First-principles data

| compound | space group | case | functional | V/N [Å3/atom] |
|---|---|---|---|---|
| GaAlN2 | Cm | (001) in-plane biaxial strain of -0.8% | DFT-PBEsol | 11 |
| BaMgNH | P63mc | - | PET-MAD-S 1.6 (machine-learned potential) | 18 |
| Mn3Al | P4/mmm | - | DFT (r2SCAN) | 11 |
| Co5Ni2 | C2/m | - | SevenNet-0 (machine-learned potential) | 11 |
| Ta4Ir5As5 | I-4 | - | MACE-MPA-0+D3(BJ) (machine-learned potential) | 19 |
| Mg12Zn2In3Ga | P-6 | +2% biaxial strain in the (10-10) plane | hybrid DFT (HSE06) | 22 |
| Mo2NbTe6 | C2/m | - | rev-vdW-DF2 | 26 |
| ZrSe2 (zirconium(IV) selenide) | P6_3mc | - | rVV10 | 26 |